DFT results

Q: What does r²SCAN molecular dynamics give for one impact of a neutral 50 eV Ar atom on hydroxylated monoclinic HfO2(001), with 7.6 bridging OH per nm², after adding 7.6 HF per nm² (incident along the normal, aimed at a point 0.1 Å from the highest Hf atom, on a line that passes 0.70 Å from F at the top and 1.99 Å from H at the top, slab at 0 K) (remark: the total energy wasn't well conserved; one trajectory, not a mean)?
A: The greatest recoil energy of any of the slab's O atoms is 4.64 eV, the greatest recoil energy of any of the slab's Hf atoms is 5.29 eV, the greatest recoil energy of any of the slab's H atoms is 0.80 eV and the greatest recoil energy of any of the slab's F atoms is 21.16 eV.